First-principles data

DFT-PBE gives ordered Hf₀.₅Ti₀.₅ in Pm3̄m, No. 221 a volume of 19.7 A^3/atom.